Computed values

When the gas-phase dissociation NbO(NH2) → Nb(NH2) + O is calculated with CCSD(T)//ωB97X-D3(BJ) (remark: not checked against measurements; some of this molecule's thresholds have a large triples correction), the ΔE$_{diss}$(0 K) is 7.46 eV.
We ran PBE0-D3(BJ)//ωB97X-D3(BJ) on the gas-phase dissociation GaMe3(PH3) → GaMe2(PH3) + CH3 (remark: not checked against measurements) and found that its ΔE$_{diss}$(0 K) is 3.09 eV.
We ran ωB97M-V//ωB97X-D3(BJ) on the NiH + H channel of gas-phase NiH$_2$ dissociation (remark: not checked against measurements; a ground state's spin is unsure) and found that its ΔE$_{diss}$(0 K) is 1.96 eV.
When the gas-phase dissociation WMe6 → WMe5 + CH3 is calculated with r2SCAN-D4//ωB97X-D3(BJ) (remark: not checked against measurements), the ΔE$_{diss}$(0 K) is 1.37 eV.